Computed values

Formula, System, Method, Remark, Shortest bond from adsorbate O to surface Ge [Å], "Shortest hydrogen bond (S-H···O, from the surface's H to the acceptor) [Å]", Largest change in O-O bond length on adsorption [Å]
Ge(100)-(2×1) with one SH and one H on each dimer (SH all on the same side of the row) and adsorbed O3, "coverage 0.78 per nm², intact", r2SCAN+rVV10, "at best metastable, as a reacted form is lower in r2SCAN+rVV10; a bond of the surface opens", 1.83, 2.27, 0.227